Calculated properties

When a NdSb(100) [Fm-3m]/YSb(100) [Fm-3m] junction is calculated with r²SCAN+rVV10, the work of separation is 1.44 J/m², the shortest distance across is 3.14 Å and the contact potential is -0.115 eV.
We ran r²SCAN+rVV10 with HSE06 band edges on CaTiO₃(100) [Pnma] deposited on ScPdSb(110) [F-43m], fit 2 and found that its valence offset (film less substrate) is -4.05 eV and its conduction offset (film less substrate) is -0.521 eV.